Compound, Symmetry, System, Functional, Remark, Result
cluster of 4 tin atoms on an octahedrally coordinated (1T) HfS2 monolayer, -, "lowest-energy structure found, unreacted with the surface", HSE06+D3(BJ)//r2SCAN+rVV10, the same calculation in r2SCAN+rVV10 missed its lab check; the program warned about an electronic state, binding energy per atom against isolated adatoms (positive if bound) 0.81 eV; binding energy per atom against free atoms (positive if bound) 2.73 eV; energy to split into adsorbed clusters of 2 and 2 atoms 2.19 eV
"fluorinated monoclinic HfO2(-111), with 18.3 F per nm²", -, "surface F atom (bonded to Hf; 0.4 Å below the adsorbate-free surface's top heavy atom; one of 2 alike) beside intact adsorbed benzotriazole, coverage 0.76 per nm²", HSE06 ΔSCF on r2SCAN+rVV10 geometries, "its lab check passed, but had no case like this; the surface is metastable, as it has a lower form; a bond of the surface opens", "core-level F 1s binding energy (from the vacuum level of the adsorbate-free surface, calibrated to one measured line) 691.08 eV"
hexagonal WC, "P-6m2, No. 187", "WC prototype, [2-1-13] tensile loading, all other stresses zero", DFT (r2SCAN), past the first instability in r2SCAN, volume change (at 15% tensile strain) 9.0 %; volume change (at 17.5% tensile strain) 10.3 %; volume change (at 20% tensile strain) 11.4 %
"initially bare hexagonal La2O3(0001), after adsorbing 0.8 HBr per nm²", -, 1.20 nm² cell, r2SCAN+rVV10, -, highest occupied level of the slab's upper half (relative to vacuum) -6.08 eV; lowest unoccupied level of the slab's upper half (relative to vacuum) -1.82 eV
"the aqueous oxidation of the Si-Si bond of SiH-Si at a corner of a ten-atom cage cut from silicon and capped with H, as on a (111) face (a cluster model of silicon) by peracetic acid with HF", -, "3 further explicit waters, etchant at 1 mol/L, its parts already together, multistep oxidation", ωB97M-V/C-PCM//B3LYP-D4, this method missed its lab check, "Gibbs energy of the reactant complex relative to the separated reactants (25 °C) 35.9 kJ/mol; Gibbs energy of the intermediate relative to the separated reactants (adduct, 25 °C) 119.1 kJ/mol; Gibbs energy of the second transition state relative to the separated reactants (Si-O forms, Si-Si breaks, O-O breaks and H transfer, 25 °C) 134.5 kJ/mol; Gibbs energy of the product complex relative to the separated reactants (25 °C) -441.6 kJ/mol"
Ge(001)-(2×1):H, -, "reaction SiH3CH3(g) + H* → SiH2CH3* + H2(g) (exchange with a surface group; the two bonds swap partners) at a surface Sn atom next to Ge, 2.56 nm² simulation cell", HSE06-D3(BJ)//r2SCAN+rVV10, not checked against measurements; a lower path may exist, "activation barrier (from the adsorbed state) 2.12 eV; transition-state energy (relative to the separated reactants) 1.76 eV; reverse barrier (from the adsorbed products) 2.30 eV; overall barrier (largest rise from any state to a later one, desorption included) 2.12 eV"
In-Ga-O in the amorphous phase (In:Ga at. ratio 1:1), -, "O atom (neighbours Ga at 2.01 Å (which has 4 O), In at 2.17 Å (5 O), In at 2.19 Å (6 O), In at 2.22 Å (5 O); 1.63 Å from the defect) at an O vacancy (charge +2; the missing O was bonded to 4 In; nearest metals In at 2.1 Å, In at 2.2 Å, In at 2.2 Å, In at 2.2 Å and Ga at 3.4 Å)", LAK with a full core hole on r2SCAN geometries, such values missed their lab check; a learned potential made the glass, shift of the onset of the O K-edge absorption (relative to the same atom without the defect) 0.11 eV; shift of the centroid of the O K-edge absorption (relative to the same atom without the defect) -0.26 eV
tetragonal TiTaN2, "I4_1/amd, No. 141", "substitutional Cd on the Ti site (Cd_Ti), chemically ordered alloy", optB86b-vdW on r2SCAN geometries, not checked against measurements, solution energy (against bulk Cd and bulk Ti) 5.54 eV
cubic Cu, "Fm-3m, No. 225", "vacancy-trapped bromine, vacancies in thermal equilibrium, Br2 partial pressure of 1 bar, neglecting compound formation", r2SCAN+rVV10 on rescaled r2SCAN geometries, not checked against measurements, log10 of the solubility in Br atoms per host atom (100 °C) -33.1; log10 of the solubility in Br atoms per host atom (400 °C) -20.1; log10 of the solubility in Br atoms per host atom (800 °C) -14.1
Ti(OiPr)4 adsorbed on amorphous Al2O3 with 7.2 F per nm², -, "coverage 0.45 × 10¹⁴ cm⁻², molecular state", r2SCAN+rVV10, "one small patch, and a learned potential made the glass; the surface is metastable, as it has a lower form; a bond of the surface opens", deformation energy of the surface 3.49 eV; deformation energy of the adsorbate 1.73 eV; interaction energy of the deformed adsorbate and surface -8.19 eV; nonlocal dispersion term of the adsorption energy -0.96 eV
OH-terminated m-ZrO2(-111) (4.5 bridging OH nm⁻²), -, "surface Zr atom (bonded to 6 O, and to O of the adsorbate; 1.3 Å below the adsorbate-free surface's top heavy atom) beside intact adsorbed H2O2, surface coverage 0.75 nm⁻²", r2SCAN ΔSCF on r2SCAN+rVV10 geometries, "its lab check passed, but had no case like this; its calibration, in a metal, may not carry over; at best metastable, as a reacted form is lower; a bond of the surface opens; less sure for a transition metal in a compound", "core-level Zr 3d5/2 binding energy (from the vacuum level of the adsorbate-free surface, calibrated to one measured line) 186.42 eV"
non-crystalline In–Ga–Zn oxide with [In]:[Ga]:[Zn] = 1:2:1, -, "Ga atom (bonded to 4 O at 1.82 to 1.88 Å) (the lower in coupling of 2 such), non-defective cell, melt-quench realization 8", r2SCAN with semicore states, such values missed their lab check; a learned potential made the glass, quadrupole coupling C_Q of ⁷¹Ga 14.1 MHz